Simulation summary

## Ta2AlC (P63/mmc, #194), H bound to the Ta vacancy, 1 Al and 2 Ta around the hydrogen atom
r²SCAN results
remark: not checked against measurements
binding energy of interstitial H to the vacancy (positive if they attract, without zero-point energy): 0.43 eV
binding energy of interstitial H to the vacancy (positive if they attract, with zero-point energy): 0.36 eV